DFT results

Within r2SCAN, AlLi$_{2}$Mn$_{2}$NiO$_{8}$ [C2/m] is found to have a shear modulus of 83 GPa and an E-modulus of 210 GPa.